Calculated properties

Within HSE06, BaCu2SiSe2Te2 (space group C2, No. 5) is found to have a mean distance d_avg of the 5 nearest atoms from the Cu site of 2.598 Å.